Calculated properties

When CsCl-type cesium bromide (at a pressure of 3 GPa) is calculated with r2SCAN, the melting temperature is 1770 K. Experiment gives CsBr (Pm-3m) at ambient pressure a melting point of 636 °C (approximate).